Computed values

Al₂RuVO₆ (space group R3)
functional: r2SCAN+U
crystal density: 5.39 g/cm3
signed distance to the hull of all other phases (positive above): 49 meV/atom
density of states at the Fermi level: 0.17 per eV per atom